Simulation summary

formula  symmetry  method  result
monoclinic copper germanium sulfide  -  r2SCANh  volume 18.3 Å³/atom
Cu2CdO4  I41/a  PBEsol with ACBN0's U's  mean U of the most electronegative anion's p shell by ACBN0 3.4 eV
ordered Mg0.5Zn0.5O  Pmc2_1  DFT-HSE06  net moment 0.00 μB/atom
V2ZrCaO8  I-4m2  r2SCAN+rVV10  energy of formation -3.10 eV/atom
Ti2SiC MAX phase  -  DFT-r2SCAN  phonon-limited resistivity at 300 K along the best direction in r2SCAN, with any correction for spin-orbit coupling 17.05 μΩ cm
Ga2V4N  I4_1/amd  DFT-r2SCAN  volume 12.7 Å³/atom
hexagonal Laves phase Be2W  -  DFT-r2SCAN  spin polarisation of the current, negative for the minority spin 0.00 %; lowest plasma frequency of any direction 3.03 eV; highest plasma frequency of any direction 3.91 eV; resistivity times mean free path 17.9 10⁻¹⁶ Ω m²; resistivity times mean free path, along the best axis 13.2 10⁻¹⁶ Ω m²; resistivity times mean free path, along the worst axis 21.8 10⁻¹⁶ Ω m²
AgCd2GaS4  Pmn21  Boltzmann equation in r2SCAN  share of the lattice thermal conductivity that is tunnelling between modes at 300 K by the Boltzmann equation in r2SCAN 5.00 %; ratio of the best direction's lattice thermal conductivity to the worst's at 300 K by the Boltzmann equation in r2SCAN 1.15; lattice thermal conductivity in its worst direction at 300 K by the Boltzmann equation in r2SCAN 1.84 W/(m K); mean width of the phonons, as a share of their frequency, at 300 K by the Boltzmann equation in r2SCAN 2.20 %; mean lattice thermal conductivity at 300 K by the Boltzmann equation in r2SCAN 1.98 W/(m K)
ScInB2O6  R-3  DFT-r2SCAN  bulk modulus 175 GPa
holmium(III) telluride (Ho2Te3)  Fddd  DFT-r2SCAN  energy of formation -1.68 eV/atom
chalcopyrite silver aluminum diselenide  -  DFT-r2SCAN  net moment 0.00 μB/atom
FeAs2O6  P-31m  r2SCAN+U  shear modulus 76 GPa; Young's modulus 196 GPa